First-principles data

V₂Al (space group I4/mmm) by r2SCAN => density of states N(E) averaged over approximately EF ± 0.4 eV 0.908 states/eV per atom
Pd₃In (space group Pm3̄m) by BEEF-vdW => density of states N(E) averaged over approximately EF ± 0.4 eV 0.798 states/eV per atom
Pd₆HfGe₄ (space group P6̄m2) by HISS => density of states N(E) averaged over approximately EF ± 0.4 eV 0.227 states/eV per atom
Fe₃Co₂Pd₄Ni₃ (space group Pmm2), neutral missing palladium atom (site 2 of 4), 48-atom supercell by PBEsol => density of states N(E) averaged over approximately EF ± 0.4 eV 0.826 states/eV per atom, spin polarisation in the vicinity of the Fermi level -54.94 %, total spin moment ms of the cell 61.65 μB, maximum site-projected spin moment 3.097 μB
Ba₂Ti₆O₁₃ (space group C2/m), yttrium at the titanium position (site 3 of 3), 1-in-12 replacement by r2SCAN+SOC => density of states N(E) averaged over approximately EF ± 0.4 eV 0.297 states/eV per atom
Sc₆RhTe₂ (space group P31m), neutral rhodium-on-scandium antisite (14-fold site), 27-atom supercell by r2SCAN => density of states N(E) averaged over approximately EF ± 0.4 eV 0.841 states/eV per atom
ZrTi₃Pd₁₂ (space group P4/mmm), neutral zirconium-on-palladium antisite (site 1 of 5), 32-atom supercell by HSE06 => density of states N(E) averaged over approximately EF ± 0.4 eV 0.291 states/eV per atom
LuSc₃HfN₄ (space group Cm) by r2SCAN => density of states N(E) averaged over approximately EF ± 0.4 eV 0.324 states/eV per atom, alloy formation enthalpy from the I4/m parent compounds Sc₄HfN₄ and Lu₄HfN₄ 11.71 meV atom⁻¹
TaWSe₄ (space group Pmma), neutral missing tungsten atom, 24-atom supercell by OFR2 (remark: doubtful: the cells may differ in a second way, such as a distortion that only some of them made, so their differences needn't come from the stated change) => density of states N(E) averaged over approximately EF ± 0.4 eV 0.403 states/eV per atom
Sc₂BiO₂ (space group I4/mmm) by HSE06 => density of states N(E) averaged over approximately EF ± 0.4 eV 0.102 states/eV per atom
LiPtSn (space group F-43m) by LDA => density of states N(E) averaged over approximately EF ± 0.4 eV 0.463 states/eV per atom
Ti2FeRh5B2 (space group P4/mbm), neutral Fe-on-Ti antisite, 40-atom cell by r2SCAN => density of states N(E) averaged over approximately EF ± 0.4 eV 0.609 states/eV per atom, spin polarisation in the vicinity of the Fermi level -13.68 %, total spin moment ms of the cell 24.67 μB, maximum site-projected spin moment 3.413 μB
TiTaW₄ (space group Cmmm), hafnium at the titanium position, 1-in-6 replacement by r2SCAN+D3(BJ) => density of states N(E) averaged over approximately EF ± 0.4 eV 0.665 states/eV per atom
Y₆In₂O (space group Fm3̄m), lead at the indium position, 1-in-8 replacement by r2SCAN+rVV10 => density of states N(E) averaged over approximately EF ± 0.4 eV 0.906 states/eV per atom
Nb2Ru3Al (space group P4/mmm), neutral Ru vacancy (8-fold site), 24-atom cell by HSE06 => density of states N(E) averaged over approximately EF ± 0.4 eV 0.329 states/eV per atom
Ga₃BiSb₂Se₆Te₃ (space group P31m) by LDA => density of states N(E) averaged over approximately EF ± 0.4 eV 0.165 states/eV per atom
MoFePt₁₄ (space group P4/mmm), neutral missing platinum atom (site 4 of 5), 32-atom supercell by r2SCAN => density of states N(E) averaged over approximately EF ± 0.4 eV 0.950 states/eV per atom, spin polarisation in the vicinity of the Fermi level 2.01 %, total spin moment ms of the cell 9.44 μB, maximum site-projected spin moment 3.590 μB
In₂AlSb₃ (space group P1) by HSE06 => density of states N(E) averaged over approximately EF ± 0.4 eV 0.344 states/eV per atom
HfZrN (space group P3m1), oxygen at the nitrogen position, 1-in-9 replacement by r2SCAN => density of states N(E) averaged over approximately EF ± 0.4 eV 0.643 states/eV per atom
Mg₅Pt₆Ni (space group Immm), neutral interstitial boron atom, 36-atom supercell by LDA => density of states N(E) averaged over approximately EF ± 0.4 eV 0.422 states/eV per atom
SiSn (space group I4̄m2), magnesium at the tin position (next to 4 Sn), 1-in-25 replacement by HSE06 => density of states N(E) averaged over approximately EF ± 0.4 eV 0.112 states/eV per atom
LaIr₄B₄ (space group P4₂/n), neutral interstitial hydrogen atom, 36-atom supercell by PBEsol => density of states N(E) averaged over approximately EF ± 0.4 eV 0.317 states/eV per atom
MoVS₃Se (space group Pmm2) by r2SCAN => density of states N(E) averaged over approximately EF ± 0.4 eV 0.500 states/eV per atom
Cu3Au-type Pt₃Sn by rVV10 => density of states N(E) averaged over approximately EF ± 0.4 eV 0.343 states/eV per atom